Within PET-OMat-S (machine-learned potential), CoAgTe₄ (P2₁/c) is found to have a formation enthalpy of -0.1 eV atom⁻¹.
Within optB88-vdW, WVN₂ (Pmma) (remark: doubtful: it includes the strain energy of another functional's geometry) is found to have a formation enthalpy of -1.0 eV atom⁻¹.
Within vdW-DF-C09, K₂AgF₄ (I4/mmm) is found to have a formation enthalpy of -2.4 eV atom⁻¹.
LiO₃Cl (Pnma) was studied in MACE-MPA-0 (machine-learned potential), where its formation enthalpy equals -0.8 eV atom⁻¹. Experiment gives LiO3Cl (phase not stated) a formation enthalpy of -87.36 kcal/mol.
Sn₅OSe₄ (I4/mmm) was studied in DFT (PBEsol), where its formation enthalpy equals -0.5 eV atom⁻¹.
Within SevenNet-0 (machine-learned potential), BaCaSn₂O₆ (Amm2) is found to have a formation enthalpy of -2.2 eV atom⁻¹.
Within DFT (PBEsol), W₂NbGe₂Si₄ (C2/m) is found to have a formation enthalpy of -0.4 eV atom⁻¹.
Within PBE+U, Ba₂CoMnO₅ (Ima2) is found to have a formation enthalpy of -2.3 eV atom⁻¹.
Within DFT (PBEsol), KMnAs (P4/nmm) is found to have a formation enthalpy of -0.3 eV atom⁻¹.
Within DFT (PBE), HfWV₂Si₄ (Pm) is found to have a formation enthalpy of -0.4 eV atom⁻¹.
Within MACE-MPA-0 (machine-learned potential), Cd2SSe (P3m1) (P3m1 order with 17% unlike pairs) is found to have a formation enthalpy of -0.6 eV atom⁻¹.
Within MACE-MPA-0 (machine-learned potential), D019 Fe3Ge (P63/mmc) is found to have a formation enthalpy of -0.1 eV atom⁻¹.
TaNb₂TiN₄ (R3m) was studied in DFT (PBE), where its formation enthalpy equals -1.2 eV atom⁻¹.
Na2SnWO6 (R-3) was studied in DFT (PBEsol), where its formation enthalpy equals -2.0 eV atom⁻¹.
Fe₂Si₃ (P4̄c2) was studied in r2SCAN+rVV10 (remark: doubtful: it includes the strain energy of another functional's geometry), where its formation enthalpy equals -0.2 eV atom⁻¹.
PbSi₄C₅ (R3m) was studied in PET-OMat-S (machine-learned potential), where its formation enthalpy equals 0.2 eV atom⁻¹.
ZrNbO₄ (R3̄m) was studied in MACE-MPA-0 (machine-learned potential), where its formation enthalpy equals -2.9 eV atom⁻¹.
Within MACE-MPA-0 (machine-learned potential), KH₂PO₃Te (Cm) is found to have a formation enthalpy of -1.5 eV atom⁻¹.
Within SevenNet-0+D3(BJ) (machine-learned potential), Sc₂ZrGeO₇ (Cmc2₁) is found to have a formation enthalpy of -2.9 eV atom⁻¹.
CsInSe₃ (P2₁/c) was studied in r2SCAN+D3(BJ) (remark: doubtful: it includes the strain energy of another functional's geometry), where its formation enthalpy equals -0.9 eV atom⁻¹.
Cu₂CdMnCl₆ (R3) was studied in MACE-MPA-0 (machine-learned potential) (remark: doubtful: it relaxed to a cell whose proportions differ from the given one's by over 8%), where its formation enthalpy equals -0.9 eV atom⁻¹.
Within DFT (PBEsol), Fe₃Sn (Fm3̄m) is found to have a formation enthalpy of 0.0 eV atom⁻¹.
Within DFT (PBE), Ba₄SrZr₅O₁₅ (Cmmm) is found to have a formation enthalpy of -3.3 eV atom⁻¹.
Within MACE-MPA-0 (machine-learned potential), MgCuO₂ (Amm2) is found to have a formation enthalpy of -1.7 eV atom⁻¹.
Li₂MgIn (Fm3̄m) was studied in rev-vdW-DF2, where its formation enthalpy equals -0.2 eV atom⁻¹.
Y₂TaNbO₈ (Pnc2) was studied in MACE-MPA-0 (machine-learned potential), where its formation enthalpy equals -3.2 eV atom⁻¹.
Li₅As (R32) was studied in DFT (PBE), where its formation enthalpy equals -0.3 eV atom⁻¹.
YAlN₂ (R3̄m) was studied in r2SCAN+rVV10 (remark: doubtful: it includes the strain energy of another functional's geometry), where its formation enthalpy equals -1.6 eV atom⁻¹.
Within LAK, WAu (Pm-3m) is found to have a formation enthalpy of 1.1 eV atom⁻¹.
Within DFT (PBE), La₂ScAlO₆ (P4/mmm) (remark: doubtful: it includes the strain energy of another functional's geometry) is found to have a formation enthalpy of -3.3 eV atom⁻¹.
Within r2SCAN+rVV10, PbCd₅S₂Se₄ (Cm) (remark: doubtful: it includes the strain energy of another functional's geometry) is found to have a formation enthalpy of -0.7 eV atom⁻¹.
Within DFT-LDA, LaSbN₂Br₂ (Pmm2) (remark: doubtful: it includes the strain energy of another functional's geometry) is found to have a formation enthalpy of -0.8 eV atom⁻¹.